{"compound": "BaHgSnSr", "space_group": "P4/nmm, #129", "system": "temperature: 300, bands: hse06, carriers: holes, doping: 19", "method": "AMSET without the carriers' screening of phonons (r2SCAN's bands fitted to HSE06's, with spin-orbit coupling)", "fraction of hole scattering due to polar phonons in the pure crystal at 300 K [%]": 91, "intrinsic hole–polar-phonon scattering rate at 300 K [per ps]": 10.7, "p-type Seebeck coefficient S (10¹⁹ cm⁻³, 300 K, AMSET) [μV K⁻¹]": 277}
{"compound": "diarsenic triselenide", "space_group": "C2/m, #12", "method": "AMSET without the carriers' screening of phonons (r2SCAN's bands fitted to HSE06's, with spin-orbit coupling)", "fraction of hole scattering due to polar phonons in the pure crystal at 300 K [%]": 88, "AMSET p-type PF_best/PF_worst at 300 K and the optimal doping for the best axis": 4.2, "(S²σ)_max for hole doping along the highest-PF axis (AMSET, T = 300 K) [μW/(cm K²)]": 29.1, "p-type conductivity at p = 10¹⁹ cm⁻³ and 300 K (AMSET) [S/cm]": 42, "AMSET-calculated mobility at 300 K for a hole concentration of 10¹⁹ cm⁻³ [cm² V⁻¹ s⁻¹]": 26}
{"compound": "BiKO6SrTe", "space_group": "P21, #4", "system": "temperature: 300, bands: hse06, carriers: holes, doping: 19", "method": "AMSET (r2SCAN's bands fitted to HSE06's, with spin-orbit coupling)", "fraction of hole scattering due to polar phonons in the pure crystal at 300 K [%]": 92, "intrinsic hole–polar-phonon scattering rate at 300 K [per ps]": 146.9, "p-type conductivity at p = 10¹⁹ cm⁻³ and 300 K (AMSET) [S/cm]": 18, "p-type Seebeck coefficient S (10¹⁹ cm⁻³, 300 K, AMSET) [μV K⁻¹]": 377}
{"compound": "S2Te7", "space_group": "C2, #5", "system": "temperature: 300, bands: hse06, carriers: holes, doping: 19", "method": "AMSET without the carriers' screening of phonons (r2SCAN's bands fitted to HSE06's, with spin-orbit coupling)", "fraction of hole scattering due to polar phonons in the pure crystal at 300 K [%]": 55, "intrinsic hole–polar-phonon scattering rate at 300 K [per ps]": 35.2, "p-type Seebeck coefficient S (10¹⁹ cm⁻³, 300 K, AMSET) [μV K⁻¹]": 355}
{"compound": "ordered Ga0.25Al0.75Sb", "space_group": "P-43m, #215", "method": "AMSET without the carriers' screening of phonons (r2SCAN's bands fitted to HSE06's, with spin-orbit coupling)", "fraction of hole scattering due to polar phonons in the pure crystal at 300 K [%]": 77, "AMSET p-type PF_best/PF_worst at 300 K and the optimal doping for the best axis": 1.0, "(S²σ)_max for hole doping along the highest-PF axis (AMSET, T = 300 K) [μW/(cm K²)]": 17.2, "p-type conductivity at p = 10¹⁹ cm⁻³ and 300 K (AMSET) [S/cm]": 282, "AMSET-calculated mobility at 300 K for a hole concentration of 10¹⁹ cm⁻³ [cm² V⁻¹ s⁻¹]": 176}
{"compound": "AlGa12InN14", "space_group": "Pmc21, #26", "method": "AMSET (r2SCAN's bands fitted to HSE06's, with spin-orbit coupling)", "fraction of hole scattering due to polar phonons in the pure crystal at 300 K [%]": 72, "AMSET p-type PF_best/PF_worst at 300 K and the optimal doping for the best axis": 4.5, "(S²σ)_max for hole doping along the highest-PF axis (AMSET, T = 300 K) [μW/(cm K²)]": 15.9, "p-type conductivity at p = 10¹⁹ cm⁻³ and 300 K (AMSET) [S/cm]": 41, "AMSET-calculated mobility at 300 K for a hole concentration of 10¹⁹ cm⁻³ [cm² V⁻¹ s⁻¹]": 26}
{"compound": "rhombohedral GeSe", "space_group": "R3m", "system": "temperature: 300, bands: hse06, carriers: holes, doping: 19", "method": "AMSET without the carriers' screening of phonons (r2SCAN's bands fitted to HSE06's, with spin-orbit coupling)", "fraction of hole scattering due to polar phonons in the pure crystal at 300 K [%]": 55, "intrinsic hole–polar-phonon scattering rate at 300 K [per ps]": 27.2, "p-type conductivity at p = 10¹⁹ cm⁻³ and 300 K (AMSET) [S/cm]": 209, "p-type Seebeck coefficient S (10¹⁹ cm⁻³, 300 K, AMSET) [μV K⁻¹]": 304}
{"compound": "CaO5Ti2", "space_group": "Cmcm, #63", "system": "temperature: 300, carriers: holes, doping: 19", "method": "DFT-r2SCAN", "fraction of hole scattering due to polar phonons in the pure crystal at 300 K [%]": 85, "intrinsic hole–polar-phonon scattering rate at 300 K [per ps]": 35.4, "valence-band deformation potential [eV]": 4.3, "ε∞ used in AMSET": 5.1, "relative permittivity εr (static, AMSET input)": 38.4}